{"compound": "monoclinic scandium oxyfluoride", "system": "biaxial ε∥ = -1%, (001) plane", "method": "DFT-LDA", "mean electron mass [m_e]": 2.32}
{"compound": "lithium potassium tungstate", "space_group": "I-4", "method": "TASK", "remark": "doubtful", "mean electron mass [m_e]": 5.88}
{"compound": "ordered SiS0.5Se1.5", "space_group": "C2/m", "system": "ordering with C2/m symmetry, 50% of pairs unlike", "method": "GLLB-SC", "mean electron mass [m_e]": 0.95}
{"compound": "tetragonal CaTiO3", "space_group": "I4/mcm", "system": "+1.6% uniaxial strain along [100]", "method": "hybrid DFT (HSE06)", "remark": "doubtful", "mean electron mass [m_e]": 0.81}
{"compound": "CdSnZn2Te4", "space_group": "Ama2", "method": "DFT (r2SCAN)", "mean electron mass [m_e]": 0.31}
{"compound": "Ga3Al3P2Sb4", "space_group": "Cm", "method": "DFT (r2SCAN)", "mean electron mass [m_e]": 0.10}
{"compound": "Sn2BiScSe2S3", "space_group": "Cm", "system": "biaxial ε∥ = +2.4%, (001) plane", "method": "DFT (r2SCAN)", "mean electron mass [m_e]": 0.22}
{"compound": "chalcopyrite copper aluminium diselenide", "space_group": "I-42d", "system": "biaxial ε∥ = +3%, (100) plane", "method": "MS-B86bl", "mean electron mass [m_e]": 0.13}
{"compound": "rutile stannic oxide", "space_group": "P4_2/mnm", "system": "biaxial ε∥ = -1.5%, (100) plane", "method": "hybrid DFT (HSE06)", "mean electron mass [m_e]": 0.24, "experiment": "unstrained SnO2 (P42/mnm): electron mass = 0.3 m_e (density-of-states)"}
{"compound": "Li2TlGaSe4", "space_group": "I-42m", "system": "+1.5% shear strain between [001] and [110]", "method": "DFT (r2SCAN)", "mean electron mass [m_e]": 0.16}
{"compound": "C6HF2N3O6", "space_group": "C2", "system": "external pressure of 1.5 GPa", "method": "DFT (r2SCAN)", "remark": "doubtful", "mean electron mass [m_e]": 3.97}
{"compound": "Mg2HgZn2Te5", "space_group": "I-4m2", "method": "DFT (PBEsol)", "mean electron mass [m_e]": 0.09}